| Compound | System | Method | Remark | Potential energy relative to the slab at rest and the projectile at infinity [eV] |
|---|---|---|---|---|
| pristine copper (111) surface | one impact of a neutral 50 eV Ar atom, 30° off-normal incidence, aimed along a line 0.53 Å from one top-layer Cu atom and 1.92 Å from another, substrate temperature 0 K, at the instant of maximum force on the projectile | r²SCAN+rVV10 on r²SCAN geometries | not checked against measurements; one trajectory, not a mean | 28.20 |